Simulation summary

| Compound | Symmetry | Case | Theory | Remark | Result | lab value |
|---|---|---|---|---|---|---|
| In3Cu5O4 | Cm | - | r2SCAN | - | atomic volume 15.8 Å³ per atom | - |
| tetragonal calcium selenide CaSe$_{2}$ | I4/mmm | +3% strain along the [001] axis, no transverse cell relaxation | r2SCAN+rVV10 | without LO-TO splitting | highest-frequency Γ mode without LO–TO splitting 265 cm-1 | - |
| In2PAs | P-4m2 | -1% biaxial strain in the (100) plane | PBEsol | - | calculated E$_{gap}$ 0.20 eV | - |
| β-WB | Cmcm | +1.5% uniaxial strain along [001] | r2SCAN | - | d$_{max}$ from B to its first coordination shell 1.887 Å; ⟨ε$_{⊥}$⟩ -0.428 % | - |
| tetragonal InAgKCsCl$_{6}$ | P4/nmm | - | LDA | doubtful: it includes the strain energy of another functional's geometry | energy relative to the ordered F$\bar{4}$3m structure 34.25 meV/atom | - |
| trigonal TiSiC$_{2}$ | P3m1 | - | PBEsol0 | - | calculated E$_{gap}$ 2.12 eV | - |
| monoclinic ordered MoS$_{1.25}$Se$_{0.75}$ | Pm | Pm site ordering, fraction of unlike pairs = 35% | LDA | - | ΔH$_{f}$ -0.94 eV/atom | - |
| beta-germanium(IV) nitride | - | under biaxial strain of -0.5% in the (0001) plane | PBE | - | length of lattice vector a 8.116 Å; cell parameter along the c axis 3.131 Å; mass per unit volume 5.093 g cm⁻³; nearest-neighbor distance averaged over all atoms 1.856 Å; distance from germanium to the closest atom in its first coordination shell 1.852 Å; d$_{max}$ from Ge to its first coordination shell 1.865 Å | unstrained Ge3N4 (rhombohedral, R-3): density 5.29 g/cm³ (X-ray); unstrained Ge3N4 (β, P63/m): a = 8.028, c = 3.077 Å |
| PbHgSe2 | - | sheet, +1.5% biaxial strain in its plane | LDA | doubtful: the gap is so narrow that the bands may be inverted | orientationally averaged effective hole mass (harmonic average) 0.065 m_0 | - |
| Sn2PbSi | Pmm2 | +1.5% biaxial strain in the (001) plane | LAK | - | atomic volume 35.4 Å³ per atom | - |
| tetragonal TaLi$_{2}$PO$_{6}$ | P4/m | P = 2 GPa | PBE | - | minimum optical phonon frequency ω$_{min}$ at the Γ point (imaginary modes negative) -520.3 cm-1 | - |
| gallium(III) arsenide | - | under biaxial strain of -2% in the (110) plane | GFN1-xTB (tight binding) | - | strain-induced change in total energy 6.492 meV/atom; average in-plane stress (tensile positive) -2.226 GPa | - |
| purple plague (AuAl$_{2}$) | - | - | PET-MAD-S 1.6 (machine-learned potential) | - | bulk elastic modulus 102 GPa | - |
| hexagonal indium gallium aluminum selenide In$_{2}$GaAlSe$_{6}$ | P$\bar{6}$m2 | - | r2SCAN | - | second-order elastic constant C$_{44}$ 33.75 GPa; Poisson's ratio (Hill) 0.340; aggregate compressional wave velocity V$_{P}$ 4.256 km/s; shear sound speed (polycrystalline) 2.094 km/s; Debye temperature from elastic wave velocities 240.8 K | - |
| monoclinic HfLu$_{2}$SiO$_{7}$ | Cm | - | SevenNet-0 (machine-learned potential) | - | minimum optical phonon frequency ω$_{min}$ at the Γ point (imaginary modes negative) 77.46 cm-1 | - |
| tetragonal magnesium cadmium zinc oxide Mg$_{2}$CdZnO$_{4}$ | P4/mmm | P = 6 GPa | PBEsol | - | calculated E$_{gap}$ 0.23 eV | - |
| rhombohedral NaLiClBr | R3m | under biaxial strain of -3% in the (0001) plane | PBE | - | strain perpendicular to the (0001) plane 1.868 % | - |
| trigonal indium gallium aluminum phosphide InGaAlP$_{3}$ | P3m1 | +1.2% [1$\bar{1}$00]/[0001] shear strain | SevenNet-l3i5 (machine-learned potential) | - | strain-induced change in total energy 0.314 meV/atom; shear component of the stress tensor 0.373 GPa | - |
| gallium(II) telluride | - | freestanding sheet | r2SCAN+rVV10 | - | effective mass of electrons 0.28 m_0 | - |
| tetragonal ordered Sn$_{0.5}$Ge$_{1.5}$Pb | I$\bar{4}$m2 | - | PBE | - | ΔH$_{f}$ 0.18 eV/atom | - |
| cubic barium cobalt germanide BaCoGe | P2$_{1}$3 | - | PBE | - | magnetization M 0.01 Bohr magnetons per atom | - |
| t-hafnium dioxide | - | (001) in-plane biaxial strain of +1.5%, no out-of-plane cell relaxation | GW (G₀W₀@LDA) | - | calculated E$_{gap}$ 6.26 eV | unstrained HfO2 (phase not stated): band gap 5.8 eV (approximate value) |
| mawbyite (H$_{2}$PbFe$_{2}$As$_{2}$O$_{10}$) | - | spin-unpolarized | PBE | - | calculated E$_{gap}$ 0.00 eV | - |
| orthorhombic tin carbide Sn$_{15}$C | Amm2 | - | PBEsol | doubtful: it includes the strain energy of another functional's geometry | ΔH$_{f}$ 0.21 eV/atom | - |
| cubic bismuth lead tantalum oxide BiPb$_{2}$TaO$_{6}$ | Fm$\bar{3}$m | - | WC | - | calculated smallest direct gap 0.982 eV | - |
| Sb2Se3 | - | sheet, +4% uniaxial strain along a shortest lattice vector | PBEsol | - | in-plane strain perpendicular to the loading direction -2.101 % | - |
| rhombohedral lanthanum lutetium aluminum oxide LaLuAl$_{2}$O$_{6}$ | R32 | - | optB88-vdW | - | ΔH$_{f}$ -3.63 eV/atom | - |
| monoclinic In$_{3}$P$_{2}$As | Cm | - | GFN1-xTB (tight binding) | - | bulk elastic modulus 62 GPa | - |
| orthorhombic lead zirconium tin oxide Pb$_{3}$ZrSn$_{2}$O$_{9}$ | Pmm2 | (001) in-plane biaxial strain of +1%, no out-of-plane cell relaxation | PBEsol | - | strain-induced change in total energy 2.815 meV/atom; average in-plane stress (tensile positive) 3.152 GPa | - |
| orthorhombic zirconium cobalt silicide ZrCoSi$_{4}$ | Amm2 | - | PET-OMat-S (machine-learned potential) | - | atomic volume 14.3 Å³ per atom | - |
| InGa3As4 | P-4m2 | on the lattice of InGa3P4 | PBEsol | - | calculated E$_{gap}$ 0.86 eV | In0.25Ga0.75As (alloy, F-43m): band gap 1.18 eV (film, strained on GaAs, optical measurement) |
| monoclinic platinum nickel silicide PtNi$_{3}$Si$_{4}$ | Pm | under biaxial strain of +1% in the (001) plane | PET-MAD-S 1.6 (machine-learned potential) | - | atomic volume 12.9 Å³ per atom | - |